DFT results

When a free film of α-PbO2-type (Pbcn) TiO2 (Δμ<sub>H2O</sub> = -1.5 eV (vs. the gas-phase H2O molecule, 0 K), using only bulk and surface energies) is calculated with r2SCAN+rVV10 (remark: this method missed its lab check; probably wrong, as the bulk phases come out in the wrong order), the thickness above which it is more stable than the rutile (P42/mnm) phase (at that phase's density) is 6.3 nm.